tetragonal BeSe (beryllium selenide) (P4/nmm), Sb-for-Se substitution (Sb(Se)), 1 out of 16 / HSE06+D3(BJ) (remark: doubtful: a hybrid seldom loses a moment, so this one has probably kept a false state from its start) / calculated widest gap near the Fermi level: 2.618 eV / calculated gap between filled and empty levels: 0.000 eV / net spin moment of the cell: 0.000 μB / largest spin moment on one atom: 0.000 μB [observed: undoped BeSe (adamantine, F-43m): band gap 4.3 eV (300 K)]